Computed values

| formula | symmetry | system | theory | result | expt. |
|---|---|---|---|---|---|
| MnO(OH) | Pmn21, #31 | - | r2SCAN+U+rVV10 | largest atom-resolved magnetic moment 3.31 μ_B; magnetisation μ0M 0.00 T; energy gain of the FM state over the most stable alternative spin configuration -33 meV per magnetic atom | - |
| HgVCl4 | Imma, #74 | - | PBE+U | mass density 3.98 g/cm3 | - |
| P2O5 | Pmn21, #31 | - | r2SCAN+rVV10 | formation energy from the elements -2.09 eV/atom | P4O10 (hexagonal, R3c): formation enthalpy = -3010 kJ/mol (298 K) |
| HoO(OH) | Pmn21 | - | PBEsol, of the electrons alone, at long wavelengths | optical index n 1.977; birefringence δ 0.052 | - |
| V2SiO4 | Fd-3m, #227 | - | r2SCAN meta-GGA | mass density 4.66 g/cm3; energy relative to competing phases -16 meV/atom; E_coh 6.25 eV/atom | - |
| Mg2SnVO6 | P1, #1 | - | r2SCAN+U | formation energy from the elements -2.54 eV/atom | - |
| MnV2O5 | Cmcm, #63 | double counting: following, kelvin: 600 | PBEsol+DMFT at 600 K, paramagnetic | charge gap of the paramagnetic DMFT solution 1.4 eV; largest long-time local moment (z component, paramagnetic DMFT) 4.8 μ_B; largest equal-time local moment along one axis in DMFT 4.81 μ_B | - |
| ZrVF6 | R-3 | bands: r2scan | r2SCAN meta-GGA | bandwidth W of the frontier d states 0.42 eV; maximum hopping amplitude t_max of the frontier d bands 0.052 eV; on-site energy spread within the frontier d manifold 0.00 eV | - |
| SrBiO3 | I4/m, #87 | - | r2SCAN+rVV10 | mass density 7.42 g/cm3; energy relative to competing phases 44 meV/atom; E_coh 4.63 eV/atom | - |
| NaAgF3 | Pnma, #62 | bands: r2scan | constrained RPA (on r2SCAN's bands without spin) | U_cRPA (frontier d bands) 2.6 eV; U/W (cRPA, frontier d bands) 2.17; ratio (cost of electron transfer between two ions)/(orbital broadening by hopping) 2.09 | - |
| CsNa2Au3S3 | Pmma, #51 | - | LAK | computed minimum direct gap minus fundamental gap with the LAK functional 0.02 eV | - |
| ZrSe2S | P21/m | - | HSE06 hybrid DFT | computed band gap Eg 1.45 eV | - |
| CuMnCl4 | I-4, #82 | - | DFT (PBE) | mass density 2.35 g/cm3; energy relative to competing phases 6 meV/atom; E_coh 3.02 eV/atom | - |
| Li2MgPd2As2 | R-3m, #166 | - | r2SCAN meta-GGA | mass density 5.63 g/cm3; E_coh 3.28 eV/atom; density of states at the Fermi energy 0.49 per eV per atom | - |
| NaScSe2 | Pmmn, #59 | - | r2SCAN meta-GGA | magnetic moment per atom 0.00 Bohr magnetons per atom | - |
| PdRhSe2Br2 | C2/m, #12 | - | r2SCAN+rVV10 | energy of exfoliation 15.8 meV/Å^2 | - |
| Mn2V5O8 | C2, #5 | - | r2SCAN+U | mass density 5.03 g/cm3; energy relative to competing phases 94 meV/atom | - |
| Br | Pm-3m | - | r2SCAN+D3 | mass density 4.64 g/cm3; density of states at the Fermi energy 1.23 per eV per atom | Br2 (orthorhombic, Cmce): density = 4.05 g/cm³ (123 K) |
| trirutile CoSb2O6 | - | - | r2SCAN meta-GGA | mass density 6.53 g/cm3; energy relative to competing phases -67 meV/atom; E_coh 4.50 eV/atom | - |
| Cr2Fe4Ge | R-3m, #166 | - | r2SCAN meta-GGA | mass density 7.76 g/cm3; energy relative to competing phases 155 meV/atom; E_coh 4.11 eV/atom; density of states at the Fermi energy 0.79 per eV per atom | - |
| Sr2YInTe4 | C2/m, #12 | - | r2SCAN meta-GGA | computed band gap Eg 0.67 eV | - |
| TiFeH4 | R-3m | - | r2SCAN meta-GGA | formation energy from the elements -0.17 eV/atom | - |
| BaSmIr | P4/nmm | - | r2SCAN meta-GGA | formation energy from the elements -0.50 eV/atom | - |
| Y3CoNi2Ga3 | P-62m, #189 | NM calculation | r2SCAN meta-GGA | formation energy from the elements -0.53 eV/atom | - |
| Ce2Cr4Al3C3 | C2/m, #12 | - | r2SCAN meta-GGA | largest atom-resolved magnetic moment 1.77 μ_B; magnetisation μ0M 0.00 T; spin polarization ratio at the Fermi energy (absolute value) 0.0 %; energy gain of the FM state over the most stable alternative spin configuration -128 meV per magnetic atom | - |
| β-PtO2 | Pnnm, #58 | - | r2SCAN+rVV10 | mass density 11.84 g/cm3; energy relative to competing phases -195 meV/atom; E_coh 4.61 eV/atom | PtO2 (phase not stated): density = 10200 kg/m³ (298 K) |
| AgScSeS | R3m, #160 | - | G0W0 with the Wannier-Mott model (from r2SCAN) | lowest direct excitonic transition energy from G₀W₀ and the Bethe–Salpeter equation 3.01 eV | - |
| BaAgSeF | P4/nmm, #129 | - | r2SCAN+rVV10 | formation energy from the elements -2.30 eV/atom | - |
| LaHBr | R-3m, #166 | - | vdW-DF3-opt2 | mass density 5.11 g/cm3; energy relative to competing phases -21 meV/atom; density of states at the Fermi energy 0.20 per eV per atom | - |
| Tb2PdAl3 | R-3m, #166 | - | DFT (PBE) | energy relative to competing phases 14 meV/atom | - |
| Cd3GaSb3 | P21, #4 | - | r2SCAN+rVV10 | formation energy from the elements -0.04 eV/atom | - |
| BaB4O7 | R32, #155 | - | r2SCAN meta-GGA | computed band gap Eg 5.01 eV | - |